Computed values

At the r²SCAN level, Fe₂RaP₂ (space group I4/mmm, no. 139) shows a formation energy of -0.7 eV per atom. According to r2SCAN + spin-orbit coupling, orthorhombic Mo₃Sc₂O₁₂ has a valence spin splitting of 0.00 meV, a valence spin splitting coefficient α of 0.00 eV Å, a conduction spin splitting of 0.00 meV and a conduction spin splitting coefficient α of 0.00 eV Å. According to r²SCAN, Ti₈ON₃ (space group C2/m, no. 12) has a colour CIELAB (L*) of 76, a colour CIELAB (a*) of -1, a colour CIELAB (b*) of 4 and a colour CIELAB (C*) of 4. At the r²SCAN level, Pt₂Rh₉Ni (space group P4/mmm, no. 123) shows a volume of 14 Å³ per atom.